Simulation summary

Crystal; System; Functional; Remark; Result
a-Hf₀.₇Nb₀.₃O₂.₁₅ on top of ML WS₂; -; DFT-r2SCAN; "a learned potential made the glass; this method failed its lab check"; "gate dielectric density 6.939 g/cm³; relative permittivity of the insulating film at optical frequencies 4.020"
F4̄3m CdTe (110)/R3̄m Ba₃As₂O₈ (011̄2) stack; -; r2SCAN+rVV10 with HSE06 band edges; -; "valence band discontinuity ΔEv (positive if higher in the film) 2.62 eV; conduction band discontinuity ΔEc (positive if higher in the film) -2.36 eV"
C2/c Ta₂O₅ (100)/P6₃/mmc Na₃Sb (101̄0) stack; -; r2SCAN+rVV10 with HSE06 band edges; -; "valence band discontinuity ΔEv (positive if higher in the film) -4.11 eV; conduction band discontinuity ΔEc (positive if higher in the film) -0.31 eV"
Fd3̄m YIr₂ (100) on Fd3̄m Si (100); -; r2SCAN+rVV10; -; "minimum interfacial distance 2.30 Å; interface dipole Δ -0.86 eV"
Fd3̄m PrPt₂ (100) on Cmcm InVO₄ (011); -; r2SCAN+rVV10 with HSE06 band edges; "this method failed a lab check: a barrier's change between two metals on one substrate; 4f levels left out"; "n-type Schottky barrier 1.16 eV; p-type Schottky barrier 3.49 eV"
P42/mnm IrO2(110) on P42/mnm SnO2(100); -; r2SCAN+rVV10 with HSE06 band edges; this method failed a lab check: a barrier's change between two metals on one substrate; "n-type Schottky barrier 0.36 eV; p-type Schottky barrier 2.49 eV"
Se dissolved in Ta at 600 K; -; DFT-r2SCAN; -; "E_seg,min -2.887 eV; volume change per solute atom -1.562 Å³"
Cmcm Al2TiO5(011) on I-42d AgInS2(110); -; r2SCAN+rVV10; -; "work of separation per unit area 0.47 J/m^2; minimum interfacial distance 2.18 Å; interface dipole Δ -0.51 eV"
F4̄3m InSb (110)/P31c Si₃N₄ (101̄0) stack; -; r2SCAN+rVV10 with HSE06 band edges; -; "valence band discontinuity ΔEv (positive if higher in the film) 1.98 eV; conduction band discontinuity ΔEc (positive if higher in the film) -4.08 eV"
CoSi₂(111) contact to Si(111) in the type-A epitaxial orientation, with arsenic substituted for silicon at the interface; 1.95·10¹⁴ at./cm²; DFT-r2SCAN; "an idealized interface; this method failed its lab check"; "electron SBH 0.12 eV; ΦBp 0.65 eV"
Ia3̄ Gd₂O₃ (110)/Pbcn Rh₂O₃ (010) stack; -; r2SCAN+rVV10 with HSE06 band edges; 4f levels left out; "valence band discontinuity ΔEv (positive if higher in the film) -0.82 eV; conduction band discontinuity ΔEc (positive if higher in the film) 2.01 eV"
Mo0.75W0.25Se2 on WSSe; -; r2SCAN+rVV10; -; "binding energy per unit area 17.63 meV/Å²; interlayer spacing 3.541 Å; interface dipole Δ 0.042 eV"
P-4m2 AlInP2(100) [zincblende (110)] on I-42d CdGeAs2(110), fit 2; -; r2SCAN+rVV10; this method missed its lab check; "valence band discontinuity ΔEv (positive if higher in the film) -0.63 eV; conduction band discontinuity ΔEc (positive if higher in the film) 1.05 eV"
junction between HgCdSe (Hg content 12.5%) and HgMgSe (Hg content 37.5%) on a (001) ZnTe substrate; -; HSE06 + SOC; -; "conduction band discontinuity ΔEc (positive if higher in the second layer) 0.327 eV; valence band discontinuity ΔEv (positive if higher in the first layer) 0.217 eV; theoretical bandgap of the first layer 1.132 eV; theoretical bandgap of the second layer 1.675 eV"
Ta₂Ni in contact with β-Ga₂O₃ (2̄01); -; DFT-r2SCAN; -; energy per unit interface area -1.70 J/m^2
P21/c La2SiO5(010) on Fm-3m PbTe(100); -; r2SCAN+rVV10; -; "work of separation per unit area 0.53 J/m^2; minimum interfacial distance 2.29 Å; interface dipole Δ -0.31 eV"